First-principles data

Calculations on tellurium at a substitutional site paired with platinum at a substitutional site (Te_Si–Pt_Si) in Si (total magnetic moment 0 μB for q = +2 and 1 μB for q = +1) with HISS yield a ΔQ (+2/+1) of 2.00 amu^½ Å and a maximum ionic displacement between the +2 and +1 charge states of 0.11 angstrom.
Calculations on atomic P on the N-terminated ε-TaN(10-11) surface (1.2 P atoms/nm², most stable site) with rev-vdW-DF2 yield a maximal displacement magnitude among host atoms of 0.15 angstrom and an energy penalty for host lattice deformation of 0.30 eV.
Calculations on one He atom in vitreous SnO2 (most stable site in a single supercell, center 2.7 Å from the nearest unperturbed host atom, shortest guest–host distance d(He–O) = 2.71 Å) with rev-vdW-DF2 on r²SCAN+rVV10 geometries (remark: not checked against measurements; a learned potential made the glass) yield an insertion energy (from the gas phase, negative when bound) of -0.02 eV.
With r²SCAN on r²SCAN+rVV10 geometries, we obtain for a surface O atom (bonded to N of the adsorbate; 2.0 Å above the adsorbate-free surface's top heavy atom) beside reacted NF3 (split into NO (with O from the slab, with no bond to the surface) and 3 × F (on Ga)) on bare (010)-oriented β-Ga2O3 surface (surface coverage 0.73 nm⁻²) (remark: the surface is metastable, as it has a lower form; other products may be lower) a net Bader charge of the oxygen atom in the ground state of -0.54 e.